First-principles data

* Pb2TiSnO6 (Pmm2): TPSS conduction-band effective mass 0.58 m_0
* Hf₃ZrO₈ (Pmm2), in the unit cell of Hf₃TiO₈: GGA-PBE conduction-band effective mass 1.22 m_0